DFT results

Ni (Fm-3m), B trapped at a vacancy, ferromagnetic, vacancies in equilibrium, under 1 bar each of B2H6 and H2, if no compound forms; RPBE (remark: not checked against measurements); log₁₀ solubility of B (B/host atomic ratio) at 100 °C: -2.6
cubic Ta (Im-3m), one boron atom captured by a single vacancy, vacancies in thermal equilibrium, B2H6 and H2 partial pressures of 1 bar each, neglecting compound formation; r2SCAN meta-GGA (remark: not checked against measurements); log₁₀ solubility of B (B/host atomic ratio) at 100 °C: -16.4; log₁₀ solubility of B (B/host atomic ratio) at 400 °C: -5.9
cubic W (Pm-3n), B interstitial, B2H6 and H2 partial pressures of 1 bar each, compound formation neglected; r2SCAN meta-GGA (remark: this method missed its lab check on heats of solution); log₁₀ solubility of B (B/host atomic ratio) at 100 °C: -19.1; log₁₀ solubility of B (B/host atomic ratio) at 400 °C: -8.1; log₁₀ solubility of B (B/host atomic ratio) at 800 °C: -2.8